Relaxed structures from a DFT study of O on Se's site at the I2 stacking fault on (0001) in CdSe (P63mc)

They can include metastable forms, forms that only their symmetry keeps from distorting, and reference structures, such as a clean host or a free molecule. Many lattices were held, and may come from another functional. Learned potentials proposed many of the starting structures, and made any amorphous part.

A periodic cell with the fault and a point defect at one site (96 Cd, 1 O and 95 Se atoms), relaxed in r2SCAN:
192
Lattice="13.0401 -7.5287 0 0 15.0574 0 -2.1733 -1.2548 28.355" pbc="T T T"
Cd 6.519 -3.764 0.006
Cd 10.866 -3.769 0.014
Cd 4.345 -0.002 0.003
Cd 8.692 -0.002 0.004
Cd 2.172 3.764 0.003
Cd 6.515 3.761 0.018
Cd 10.868 3.763 0.006
Cd 0 7.527 0.006
Cd 4.345 7.527 0.004
Cd 8.693 7.53 0.006
Cd 13.034 7.525 -0.002
Cd 2.169 11.294 0.014
Se 6.513 -3.762 2.675
Se 10.871 -3.769 2.684
Se 0 -0.001 2.666
Se 4.345 -0.001 2.67
Se 8.686 0.003 2.673
Se 2.173 3.762 2.67
Se 6.515 3.76 2.686
Se 10.874 3.767 2.675
Se 0 7.52 2.675
Se 4.346 7.52 2.673
Se 8.7 7.532 2.675
Se 2.172 11.298 2.684
Cd 10.876 -6.279 3.579
Cd 4.345 -2.502 3.578
Cd 8.693 -2.51 3.553
Cd 6.511 1.249 3.579
Cd 2.172 1.253 3.552
Cd 10.866 1.253 3.551
Cd 0.007 5.012 3.578
Cd 4.338 5.013 3.579
Cd 8.694 5.019 3.552
Cd 2.173 8.782 3.553
Cd 6.519 8.782 3.551
Cd 0.001 12.557 3.579
Se 10.892 -6.287 6.248
Se 4.348 -2.483 6.247
Se 8.696 -2.51 6.22
Se 6.498 1.241 6.248
Se 2.175 1.255 6.221
Se 10.868 1.255 6.219
Se 0.024 5.005 6.247
Se 4.325 5.005 6.248
Se 8.694 5.018 6.22
Se 2.175 8.785 6.22
Se 6.522 8.783 6.219
Se 0.002 12.575 6.248
Cd 6.518 -3.763 7.103
Cd 10.87 -3.765 7.103
Cd 8.692 0.002 7.103
Cd 6.52 3.763 7.102
Cd 10.872 3.766 7.102
Cd 0.001 7.525 7.103
Cd 4.349 7.525 7.103
Cd 8.698 7.531 7.102
Cd 2.175 11.295 7.103
Cd 0.035 0.019 7.186
Cd 4.315 0.018 7.185
Cd 2.174 3.727 7.185
Se 6.516 -3.763 9.77
Se 10.873 -3.767 9.766
Se 8.691 0.004 9.77
Se 6.517 3.762 9.765
Se 10.874 3.766 9.769
Se 0 7.523 9.77
Se 4.35 7.523 9.77
Se 8.699 7.533 9.769
Se 2.175 11.298 9.766
Se 0.073 0.041 9.863
Se 4.277 0.041 9.862
Se 2.175 3.682 9.862
Cd 10.876 -6.281 10.646
Cd 4.351 -2.499 10.647
Cd 8.699 -2.512 10.636
Cd 6.514 1.247 10.646
Cd 0.012 5.017 10.647
Cd 4.338 5.016 10.646
Cd 8.691 5.017 10.635
Cd 2.175 8.788 10.635
Cd -0.001 12.558 10.646
Cd 10.868 1.255 10.657
Cd 6.522 8.783 10.657
Cd 2.175 1.255 11.03
Se 10.987 -6.268 13.305
Se 8.713 -2.519 13.299
Se 4.285 -2.41 13.305
O 2.175 1.255 13.298
Se 6.404 1.262 13.305
Se 10.869 1.256 13.319
Se 0.056 4.915 13.305
Se 4.295 4.915 13.305
Se 8.678 5.01 13.298
Se 2.176 8.804 13.299
Se 6.523 8.784 13.319
Se 0.066 12.648 13.305
Cd 2.175 -0.889 14.042
Cd 0.318 2.328 14.042
Cd 4.033 2.328 14.041
Cd 8.759 -5.046 14.159
Cd 6.53 -1.258 14.154
Cd 10.924 -1.294 14.159
Cd 8.633 2.483 14.158
Cd 6.467 6.234 14.158
Cd 2.176 6.283 14.154
Cd 10.861 6.27 14.155
Cd 0.011 10.108 14.159
Cd 4.342 10.107 14.159
Se 2.175 -1.186 16.722
Se 0.061 2.477 16.722
Se 4.29 2.476 16.722
Se 8.713 -5.034 16.822
Se 6.523 -1.254 16.823
Se 10.89 -1.262 16.822
Se 8.678 2.495 16.821
Se 2.175 6.275 16.823
Se 6.5 6.267 16.821
Se 10.868 6.274 16.823
Se -0.003 10.062 16.822
Se 4.353 10.062 16.822
Cd 10.924 -3.796 17.639
Cd 6.466 3.733 17.638
Cd 2.175 11.358 17.639
Cd 6.543 -3.761 17.704
Cd 0.008 0.005 17.706
Cd 4.342 0.005 17.707
Cd 8.704 -0.019 17.705
Cd 2.176 3.757 17.707
Cd 10.847 3.767 17.705
Cd 0.015 7.547 17.704
Cd 4.336 7.547 17.705
Cd 8.686 7.509 17.705
Se 10.885 -3.774 20.322
Se 6.503 3.755 20.321
Se 2.174 11.313 20.322
Se 6.529 -3.767 20.37
Se -0.001 0 20.367
Se 4.348 -0.001 20.368
Se 8.7 -0.006 20.371
Se 2.173 3.766 20.367
Se 10.857 3.761 20.37
Se 0.002 7.537 20.37
Se 4.345 7.538 20.371
Se 8.686 7.522 20.37
Cd 8.712 -5.018 21.238
Cd 10.876 -1.271 21.24
Cd 8.674 2.51 21.241
Cd 6.51 6.257 21.241
Cd 10.863 6.272 21.249
Cd 0.01 10.054 21.238
Cd 4.337 10.055 21.24
Cd 2.173 -1.255 21.256
Cd 6.525 -1.257 21.251
Cd 0 2.51 21.256
Cd 4.347 2.509 21.255
Cd 2.173 6.279 21.251
Se 8.696 -5.019 23.908
Se 2.172 -1.256 23.921
Se 6.519 -1.257 23.92
Se 10.867 -1.259 23.911
Se -0.002 2.509 23.921
Se 4.347 2.509 23.92
Se 8.686 2.51 23.911
Se 2.171 6.273 23.92
Se 6.516 6.267 23.911
Se 10.865 6.273 23.917
Se 0.002 10.04 23.908
Se 4.343 10.04 23.911
Cd 6.52 -3.769 24.802
Cd 10.864 -3.765 24.809
Cd -0.003 -0.002 24.806
Cd 4.346 0 24.806
Cd 8.694 -0.001 24.8
Cd 2.173 3.764 24.806
Cd 6.518 3.763 24.815
Cd 10.864 3.76 24.796
Cd -0.004 7.531 24.802
Cd 4.346 7.53 24.8
Cd 8.689 7.528 24.796
Cd 2.171 11.29 24.809
Se 6.521 -3.768 27.472
Se 10.863 -3.766 27.475
Se -0.003 -0.002 27.473
Se 4.345 0 27.474
Se 8.693 -0.001 27.471
Se 2.173 3.762 27.474
Se 6.516 3.762 27.482
Se 10.866 3.761 27.466
Se -0.002 7.531 27.473
Se 4.346 7.528 27.471
Se 8.69 7.529 27.466
Se 2.17 11.29 27.475

A periodic cell with the fault and a point defect at one site (96 Cd, 1 O and 95 Se atoms), relaxed in r2SCAN:
192
Lattice="13.0401 -7.5287 0 0 15.0574 0 -2.1733 -1.2548 28.355" pbc="T T T"
Cd 4.34 -0.001 -0.002
Cd 2.169 3.76 -0.002
Cd 10.873 3.76 0.005
Cd 8.692 7.537 0.004
Se 6.521 -3.764 2.657
Se 10.866 -3.763 2.66
Se 0.003 0.002 2.65
Se 4.345 0.002 2.664
Se 8.694 0.002 2.663
Se 2.173 3.763 2.665
Se 6.52 3.766 2.664
Se 10.87 3.764 2.672
Se 0 7.531 2.658
Se 4.348 7.53 2.663
Se 8.695 7.533 2.671
Se 2.174 11.293 2.659
Cd 4.348 -2.509 3.548
Cd 0 5.021 3.548
Cd 10.875 -6.272 3.551
Cd 8.693 -2.507 3.551
Cd 2.171 1.254 3.553
Cd 6.52 1.256 3.55
Cd 10.867 1.253 3.556
Cd 4.347 5.02 3.55
Cd 8.693 5.02 3.552
Cd 2.174 8.783 3.551
Cd 6.517 8.786 3.556
Cd 0.005 12.555 3.551
Se 10.88 -6.276 6.22
Se 4.348 -2.501 6.217
Se 8.693 -2.498 6.22
Se 2.177 1.258 6.221
Se 6.519 1.257 6.219
Se 10.858 1.252 6.224
Se 0.008 5.017 6.217
Se 4.348 5.018 6.219
Se 8.689 5.017 6.221
Se 2.183 8.779 6.221
Se 6.513 8.779 6.224
Se 0.004 12.561 6.22
Cd 6.521 -3.764 7.095
Cd 10.867 -3.761 7.094
Cd 0.014 0.009 7.137
Cd 4.348 0.008 7.117
Cd 8.682 0.008 7.134
Cd 2.18 3.763 7.117
Cd 6.515 3.762 7.117
Cd 10.872 3.768 7.094
Cd 0 7.53 7.095
Cd 4.347 7.516 7.134
Cd 8.699 7.532 7.093
Cd 2.176 11.293 7.093
Se 6.517 -3.774 9.762
Se 10.859 -3.757 9.761
Se 0.037 0.021 9.807
Se 4.347 0.003 9.787
Se 8.658 0.021 9.806
Se 2.176 3.763 9.787
Se 6.517 3.763 9.787
Se 10.875 3.772 9.761
Se -0.01 7.531 9.762
Se 4.347 7.487 9.806
Se 8.704 7.532 9.761
Se 2.176 11.283 9.761
Cd 10.875 -6.266 10.645
Cd 4.346 -2.516 10.644
Cd 8.683 -2.506 10.643
Cd 10.859 1.262 10.643
Cd -0.006 5.022 10.644
Cd 8.699 5.023 10.641
Cd 2.171 8.773 10.643
Cd 6.523 8.773 10.643
Cd 0.011 12.552 10.645
Cd 2.211 1.277 10.731
Cd 6.483 1.276 10.73
Cd 4.347 4.977 10.73
Se 10.871 -6.266 13.311
Se 4.346 -2.506 13.304
Se 8.683 -2.51 13.31
Se 10.862 1.263 13.31
Se 0.003 5.015 13.304
Se 8.689 5.016 13.301
Se 2.168 8.773 13.31
Se 6.525 8.774 13.31
Se 0.01 12.547 13.311
Se 2.246 1.296 13.409
Se 6.447 1.296 13.408
Se 4.346 4.935 13.408
Cd 8.692 -5.02 14.206
Cd 10.868 -1.257 14.167
Cd 2.172 -1.244 14.193
Cd 6.52 -1.245 14.192
Cd 0.009 2.502 14.193
Cd 8.684 2.503 14.191
Cd 2.182 6.268 14.192
Cd 6.51 6.268 14.192
Cd 10.864 6.272 14.167
Cd 0 10.037 14.206
Cd 4.346 10.039 14.168
Cd 4.348 2.51 14.584
Se 10.882 -1.266 16.831
Se 10.848 6.262 16.83
Se 4.346 10.055 16.831
Se 8.692 -5.021 16.868
Se 2.239 -1.159 16.852
Se 6.451 -1.158 16.851
Se 0.118 2.517 16.852
O 4.346 2.507 16.853
Se 8.573 2.518 16.85
Se 2.223 6.163 16.851
Se 6.468 6.164 16.851
Se -0.001 10.036 16.868
Cd 4.344 0.364 17.6
Cd 2.49 3.577 17.601
Cd 6.201 3.579 17.6
Cd 10.929 -3.787 17.705
Cd 6.506 -3.7 17.705
Cd -0.012 -0.008 17.69
Cd 8.701 -0.007 17.689
Cd 10.802 3.74 17.705
Cd 0.05 7.482 17.705
Cd 4.345 7.536 17.689
Cd 8.641 7.483 17.706
Cd 2.185 11.356 17.705
Se 4.346 0.07 20.282
Se 2.235 3.728 20.282
Se 6.46 3.729 20.281
Se 10.882 -3.773 20.369
Se 6.519 -3.747 20.369
Se -0.012 -0.008 20.359
Se 8.705 -0.007 20.358
Se 10.851 3.755 20.369
Se 0.015 7.518 20.369
Se 4.347 7.541 20.358
Se 8.678 7.519 20.369
Se 2.174 11.31 20.369
Cd 8.693 -5.019 21.239
Cd 10.876 -1.261 21.25
Cd 2.199 -1.219 21.203
Cd 6.495 -1.219 21.202
Cd 0.044 2.513 21.203
Cd 8.65 2.513 21.204
Cd 2.192 6.233 21.203
Cd 6.502 6.234 21.204
Cd 0.001 10.037 21.238
Cd 4.347 10.048 21.25
Cd 4.348 2.51 21.342
Cd 10.857 6.268 21.251
Se 8.693 -5.019 23.907
Se 10.864 -1.253 23.915
Se 2.183 -1.248 23.88
Se 6.511 -1.248 23.88
Se 0.01 2.515 23.88
Se 8.682 2.514 23.881
Se 2.175 6.262 23.88
Se 6.518 6.262 23.881
Se 10.868 6.275 23.916
Se 0 10.038 23.906
Se 4.347 10.035 23.915
Se 4.348 2.51 23.976
Cd 6.521 -3.754 24.783
Cd 10.874 -3.77 24.784
Cd 0.012 0.007 24.776
Cd 4.347 -0.018 24.814
Cd 8.681 0.007 24.78
Cd 2.158 3.773 24.814
Cd 6.536 3.774 24.819
Cd 10.858 3.757 24.784
Cd 0.009 7.524 24.783
Cd 4.347 7.515 24.78
Cd 8.683 7.525 24.784
Cd 2.172 11.303 24.784
Se 0.002 0.002 27.448
Se 6.521 -3.761 27.454
Se 10.869 -3.766 27.455
Se 4.347 -0.004 27.476
Se 8.693 0.002 27.452
Se 2.169 3.767 27.476
Se 6.526 3.768 27.481
Se 10.865 3.761 27.455
Se 0.003 7.529 27.454
Se 4.348 7.528 27.452
Se 8.689 7.529 27.455
Se 2.172 11.296 27.455
Cd 10.867 -8.783 28.334
Cd 4.347 -5.018 28.341
Cd 8.693 -5.018 28.344
Cd 4.347 2.51 28.35
Cd -2.173 6.274 28.341
Cd 0.001 10.038 28.344
Cd 6.527 -1.256 28.352
Cd 2.175 6.281 28.352

A periodic cell with the fault and a point defect at one site (96 Cd, 1 O and 95 Se atoms), relaxed in r2SCAN:
192
Lattice="13.0401 -7.5287 0 0 15.0574 0 -2.1733 -1.2548 28.355" pbc="T T T"
Cd 6.522 -3.766 0.006
Cd 10.868 -3.775 0.033
Cd 0 0 0.014
Cd 4.336 0.004 0.034
Cd 8.694 0.001 0.006
Cd 2.172 3.753 0.034
Cd 6.517 3.763 0.006
Cd 10.875 3.77 0.034
Cd -0.001 7.531 0.006
Cd 4.348 7.529 0.006
Cd 8.702 7.533 0.034
Cd 2.165 11.3 0.033
Se 6.524 -3.766 2.674
Se 10.869 -3.792 2.703
Se 0.001 0 2.684
Se 4.322 0.013 2.703
Se 8.694 0.001 2.674
Se 2.173 3.736 2.703
Se 6.518 3.763 2.674
Se 10.891 3.78 2.703
Se 0.001 7.533 2.674
Se 4.348 7.529 2.674
Se 8.719 7.542 2.703
Se 2.151 11.309 2.703
Cd 4.35 -2.51 3.549
Cd 0.001 5.022 3.549
Cd 8.693 5.019 3.549
Cd 10.899 -6.292 3.648
Cd 8.7 -2.51 3.558
Cd 2.142 1.236 3.648
Cd 6.517 1.251 3.558
Cd 10.866 1.261 3.559
Cd 4.342 5.018 3.558
Cd 2.176 8.79 3.558
Cd 6.525 8.78 3.559
Cd 0.001 12.585 3.648
Se 4.36 -2.516 6.213
Se 8.709 -2.51 6.225
Se 6.514 1.244 6.225
Se 10.863 1.268 6.226
Se 0.002 5.033 6.213
Se 4.335 5.018 6.225
Se 8.683 5.013 6.213
Se 2.18 8.797 6.225
Se 6.53 8.773 6.226
Se 10.932 -6.311 6.326
Se 2.11 1.218 6.326
Se 0.001 12.623 6.326
Cd 6.532 -3.77 7.095
Cd 10.881 -3.763 7.107
Cd 4.342 -0.01 7.108
Cd 8.695 0.001 7.115
Cd 2.163 3.765 7.107
Cd 6.511 3.759 7.095
Cd 10.862 3.776 7.108
Cd 0.002 7.541 7.095
Cd 4.348 7.53 7.115
Cd 8.701 7.518 7.108
Cd 2.182 11.304 7.107
Cd 0.001 0 7.477
O 0.002 0 9.746
Se 10.93 -3.863 9.766
Se 6.545 -3.778 9.759
Se 4.232 -0.004 9.766
Se 8.695 0.001 9.779
Se 2.113 3.666 9.766
Se 6.498 3.751 9.76
Se 10.923 3.869 9.767
Se 4.348 7.529 9.779
Se 8.812 7.525 9.767
Se 0.001 7.557 9.759
Se 2.12 11.397 9.766
Cd 11.184 -6.455 10.484
Cd 1.861 1.074 10.485
Cd 0.001 12.912 10.485
Cd 4.366 -2.52 10.622
Cd 8.755 -2.549 10.615
Cd 6.457 1.223 10.615
Cd 10.873 1.328 10.615
Cd 0.001 5.04 10.622
Cd 4.288 4.98 10.615
Cd 8.677 5.009 10.622
Cd 6.587 8.752 10.615
Cd 2.17 8.856 10.615
Se 10.927 -6.308 13.168
Se 2.116 1.221 13.169
Se 0.001 12.616 13.169
Se 4.351 -2.512 13.288
Se 8.717 -2.517 13.278
Se 6.502 1.239 13.279
Se 10.863 1.279 13.279
Se 0.001 5.024 13.288
Se 4.324 5.011 13.279
Se 8.69 5.017 13.288
Se 2.179 8.807 13.278
Se 6.54 8.768 13.279
Cd 8.753 -5.053 14.091
Cd 4.289 2.476 14.091
Cd 0.001 10.106 14.091
Cd 6.533 -1.273 14.162
Cd 2.166 -1.249 14.154
Cd 10.877 -1.235 14.161
Cd 0.001 2.5 14.154
Cd 8.672 2.508 14.162
Cd 2.164 6.294 14.162
Cd 6.508 6.256 14.162
Cd 10.876 6.279 14.153
Cd 4.37 10.037 14.161
Se 8.715 -5.031 16.773
Se 2.173 -1.254 16.814
Se 6.526 -1.262 16.827
Se 10.869 -1.246 16.825
Se 0.001 2.509 16.814
Se 4.324 2.497 16.773
Se 8.684 2.507 16.827
Se 2.17 6.282 16.827
Se 6.513 6.267 16.827
Se 10.867 6.274 16.813
Se 4.356 10.036 16.825
Se 0 10.063 16.773
Cd 6.546 -3.78 17.692
Cd 10.866 -3.762 17.699
Cd 0 0 17.705
Cd 4.349 0.001 17.702
Cd 8.693 -0.001 17.716
Cd 6.493 3.749 17.691
Cd 2.175 3.766 17.702
Cd 10.866 3.762 17.699
Cd 4.346 7.529 17.716
Cd 8.691 7.529 17.699
Cd 0 7.559 17.692
Cd 2.175 11.291 17.699
Se 6.526 -3.769 20.364
Se 10.865 -3.763 20.367
Se -0.001 0 20.372
Se 4.347 0 20.371
Se 8.693 -0.001 20.382
Se 2.173 3.765 20.371
Se 6.509 3.758 20.362
Se 10.865 3.762 20.367
Se -0.002 7.536 20.364
Se 4.345 7.529 20.382
Se 8.691 7.529 20.367
Se 2.174 11.291 20.367
Cd 8.696 -5.021 21.263
Cd 2.173 -1.257 21.256
Cd 6.518 -1.261 21.258
Cd 10.871 -1.254 21.26
Cd -0.002 2.511 21.256
Cd 4.342 2.507 21.269
Cd 8.686 2.513 21.255
Cd 2.167 6.276 21.258
Cd 6.52 6.266 21.255
Cd 10.864 6.272 21.253
Cd 0 10.042 21.262
Cd 4.35 10.042 21.26
Se 8.695 -5.02 23.929
Se 2.171 -1.258 23.925
Se 6.518 -1.257 23.928
Se 10.867 -1.258 23.93
Se -0.004 2.509 23.925
Se 4.347 2.51 23.936
Se 8.689 2.512 23.924
Se 2.17 6.273 23.928
Se 6.52 6.27 23.924
Se 10.865 6.273 23.922
Se 0 10.04 23.929
Se 4.344 10.041 23.93
Cd 6.522 -3.766 24.817
Cd 10.867 -3.767 24.826
Cd -0.002 -0.001 24.809
Cd 4.343 -0.004 24.817
Cd 8.692 0.002 24.811
Cd 2.168 3.763 24.817
Cd 6.521 3.765 24.828
Cd 10.863 3.764 24.812
Cd -0.001 7.531 24.817
Cd 4.348 7.527 24.811
Cd 8.692 7.526 24.811
Cd 2.171 11.294 24.826
Se 6.528 -3.768 27.486
Se 10.867 -3.77 27.495
Se -0.003 -0.002 27.478
Se 4.339 -0.006 27.485
Se 8.693 0.009 27.481
Se 2.165 3.761 27.485
Se 6.524 3.767 27.497
Se 10.866 3.767 27.48
Se 0.001 7.537 27.486
Se 4.354 7.524 27.481
Se 8.695 7.527 27.48
Se 2.169 11.296 27.495

A periodic cell with the fault and a point defect at one site (96 Cd, 1 O and 95 Se atoms), relaxed in r2SCAN:
192
Lattice="13.0401 -7.5287 0 0 15.0574 0 -2.1733 -1.2548 28.355" pbc="T T T"
Cd 10.879 -3.767 0.019
Cd 4.341 -0.009 0.018
Cd 8.694 0 0.03
Cd 2.163 3.763 0.019
Cd 10.863 3.775 0.02
Cd 4.348 7.529 0.03
Cd 8.702 7.52 0.02
Cd 2.178 11.302 0.018
Cd 0.002 -0.001 0.401
Se 10.929 -3.869 2.678
Se 6.547 -3.777 2.66
O 0.005 -0.002 2.668
Se 4.231 0 2.678
Se 8.696 0 2.693
Se 2.116 3.661 2.678
Se 6.499 3.751 2.66
Se 10.929 3.868 2.679
Se 4.35 7.529 2.693
Se 8.816 7.529 2.679
Se 0.003 7.556 2.66
Se 2.118 11.395 2.678
Cd 11.189 -6.46 3.412
Cd 1.862 1.071 3.411
Cd 0.006 12.911 3.412
Cd 8.754 -2.553 3.528
Cd 4.369 -2.52 3.523
Cd 6.457 1.229 3.529
Cd 10.879 1.325 3.528
Cd 0.002 5.04 3.522
Cd 4.293 4.975 3.528
Cd 8.678 5.009 3.523
Cd 6.589 8.757 3.528
Cd 2.167 8.853 3.529
Se 10.93 -6.309 6.098
Se 2.113 1.22 6.098
Se 0.001 12.619 6.099
Se 4.361 -2.516 6.189
Se 8.711 -2.518 6.193
Se 6.505 1.245 6.193
Se 10.867 1.274 6.192
Se 0.002 5.035 6.188
Se 4.331 5.011 6.192
Se 8.681 5.012 6.189
Se 2.175 8.802 6.193
Se 6.537 8.775 6.192
Cd 10.887 -3.807 7.026
Cd 4.301 0.007 7.027
Cd 2.157 3.722 7.027
Cd 10.896 3.802 7.026
Cd 8.741 7.536 7.026
Cd 2.147 11.33 7.026
Cd 6.534 -3.771 7.075
Cd 8.695 0 7.065
Cd 6.508 3.757 7.075
Cd 0.001 7.543 7.075
Cd 4.348 7.53 7.065
Cd 0.002 0.001 7.161
Se 6.518 -3.762 9.74
Se 10.867 -3.776 9.704
Se 4.334 0.007 9.705
Se 8.693 0.002 9.733
Se 2.172 3.752 9.705
Se 6.521 3.766 9.74
Se 10.878 3.772 9.704
Se 0 7.527 9.74
Se 4.347 7.529 9.733
Se 8.704 7.536 9.704
Se 2.163 11.301 9.704
Se 0.001 0.001 9.797
Cd 10.852 -6.264 10.637
Cd 4.334 -2.502 10.598
Cd 8.703 -2.513 10.605
Cd 6.51 1.25 10.606
Cd 2.188 1.265 10.641
Cd 10.866 1.266 10.607
Cd 0 5.006 10.598
Cd 4.336 5.015 10.606
Cd 8.705 5.027 10.594
Cd 2.174 8.795 10.606
Cd 6.529 8.779 10.607
Cd 0 12.532 10.637
Se 10.862 -6.269 13.297
Se 4.345 -2.508 13.27
Se 8.695 -2.508 13.275
Se 2.177 1.26 13.302
Se 6.516 1.254 13.276
Se 10.865 1.259 13.277
Se -0.001 5.02 13.269
Se 4.342 5.02 13.276
Se 8.694 5.022 13.265
Se 2.174 8.787 13.276
Se 6.52 8.784 13.277
Se -0.001 12.545 13.297
Cd 8.686 -5.012 14.174
Cd 2.177 -1.256 14.173
Cd 6.519 -1.255 14.164
Cd 10.867 -1.253 14.165
Cd -0.002 2.518 14.173
Cd 4.354 2.516 14.18
Cd 8.689 2.514 14.159
Cd 2.17 6.277 14.164
Cd 6.519 6.272 14.16
Cd 10.861 6.273 14.17
Cd 0 10.032 14.174
Cd 4.347 10.041 14.165
Se 8.691 -5.015 16.84
Se 2.172 -1.256 16.839
Se 6.517 -1.253 16.833
Se 10.865 -1.255 16.835
Se -0.004 2.514 16.84
Se 4.35 2.515 16.847
Se 8.689 2.514 16.828
Se 2.171 6.276 16.834
Se 6.519 6.274 16.829
Se 10.863 6.275 16.836
Se 0 10.039 16.84
Se 4.343 10.042 16.835
Cd 6.516 -3.762 17.729
Cd 10.863 -3.763 17.737
Cd -0.002 0.002 17.723
Cd 4.344 0.001 17.728
Cd 8.691 0.005 17.722
Cd 2.17 3.766 17.729
Cd 6.525 3.771 17.739
Cd 10.863 3.764 17.722
Cd -0.003 7.529 17.728
Cd 4.347 7.53 17.722
Cd 8.689 7.531 17.722
Cd 2.17 11.294 17.737
Se 6.525 -3.766 20.397
Se 10.864 -3.767 20.407
Se -0.004 0 20.391
Se 4.337 -0.004 20.397
Se 8.69 0.012 20.392
Se 2.163 3.762 20.397
Se 6.523 3.769 20.408
Se 10.864 3.767 20.39
Se -0.002 7.538 20.397
Se 4.353 7.524 20.392
Se 8.693 7.529 20.39
Se 2.167 11.296 20.407
Cd 8.692 -5.028 21.299
Cd 6.519 -1.252 21.271
Cd 10.862 -1.25 21.273
Cd 2.161 -1.25 21.3
Cd -0.004 2.5 21.3
Cd 4.343 2.51 21.273
Cd 8.7 2.517 21.301
Cd 2.172 6.276 21.271
Cd 6.528 6.28 21.301
Cd 10.864 6.275 21.277
Cd -0.011 10.046 21.299
Cd 4.346 10.037 21.274
Se 6.519 -1.254 23.939
Se 10.865 -1.251 23.941
Se 4.343 2.509 23.941
Se 2.173 6.275 23.939
Se 10.865 6.275 23.949
Se 4.348 10.037 23.941
Se 8.694 -5.048 23.969
Se 2.146 -1.241 23.97
Se -0.003 2.481 23.97
Se 8.717 2.526 23.97
Se 6.546 6.288 23.97
Se -0.025 10.055 23.969
Cd 6.526 -3.765 24.822
Cd 10.865 -3.762 24.816
Cd 4.341 -0.004 24.823
Cd 8.69 0.007 24.824
Cd 2.166 3.764 24.823
Cd 6.518 3.765 24.816
Cd 0.001 7.536 24.822
Cd 4.35 7.524 24.825
Cd 2.173 11.293 24.816
Cd -0.035 -0.019 24.916
Cd 10.866 3.804 24.915
Cd 8.727 7.511 24.916
Se 6.536 -3.765 27.489
Se 10.867 -3.754 27.48
Se 4.34 -0.013 27.49
Se 8.687 0.014 27.491
Se 2.159 3.764 27.49
Se 6.511 3.759 27.481
Se 0.008 7.541 27.489
Se 4.356 7.515 27.491
Se 2.184 11.287 27.48
Se -0.067 -0.039 27.594
Se 10.868 3.841 27.593
Se 8.762 7.489 27.594
Cd 4.359 -5.025 28.352
Cd 4.337 2.503 28.352
Cd -2.173 6.286 28.352
